Computed values

crystal; space group; functional; heat of formation [eV/atom]
BaMgPdCd; R3m; LDA; -0.45
Si2MoVN4; P3m1; HSE; -0.48